Simulation summary

| crystal | symmetry | method | bulk modulus [GPa] |
|---|---|---|---|
| Cu1 Ti3 | Pm3̄n, #223 | DFT (LDA) | 144 |
| K4Ta3NbO12 | Im-3m | SevenNet-0 (machine-learned potential) | 178 |
| Al3 Hf2 Ru1 | R3̄m, #166 | PET-OMAD-S (machine-learned potential) | 134 |
| SnHfSi2O8 | C2/m | DFT-r2SCAN | 265 |